First-principles data

SrMnCl4 (space group P2/m); LDA+U; net spin moment: 0.8 Bohr magnetons per atom
MgTi3Cu4 (space group R-3m); AM05; net spin moment: 0.2 Bohr magnetons per atom
Hf4B3C (space group Pm-3m); r²SCAN-L; formation energy per atom: -0.6 eV per atom
FeNi6Cu (space group P4/mmm); PBEsol; cell volume per atom: 11 Å³/atom
SrCaSb4O8 (space group Cm); r²SCAN+D3(BJ); cell volume per atom: 17 Å³/atom
InSnSb (space group R3m); HSE06; calculated band gap E_g: 0.0 eV
TeI4 (space group I41/amd), +2.4% biaxial strain in the (001) plane; HSE06+D3; unit-cell parameter a: 17.77 Å; unit-cell edge length c: 11.70 Å; theoretical density: 4.569 g/cc; ⟨d_NN⟩: 2.849 Å; smallest first-neighbour distance of tellurium: 2.749 Å; maximum distance from Te to its first-shell neighbors: 2.757 Å [lab value: unstrained TeI4 (orthorhombic, Pnma): density 5.05 g/cm³ (298 K)]
NaHgBr3 (space group Pm-3m); LDA; density of electronic states g(E) within roughly 0.2 eV on either side of the Fermi level: 0.173 states/eV per atom
cadmium silicon phosphide (space group P-4m2); HSE06 (remark: doubtful: it includes the strain energy of another functional's geometry); formation energy per atom: -0.2 eV per atom [lab value: CdSiP2 (I-42d): formation enthalpy -108.8 kJ/mol, or -0.2819 eV/atom]
RuCu3Ga5 (space group I-4m2), at 5 GPa; r2SCAN; volumetric strain: -3.954 %
V4W3 (space group I4/mmm), +1.2% shear strain between [110] and [001]; PBEsol; density of electronic states g(E) within roughly 0.2 eV on either side of the Fermi level: 0.999 states/eV per atom; strain energy: 0.098 meV/atom; shear stress σ_s: 0.269 GPa
orthorhombic-I zirconium dioxide (space group Pbca), +4.5% shear strain between [010] and [001]; r2SCAN; effective mass of electrons: 1.41 m_0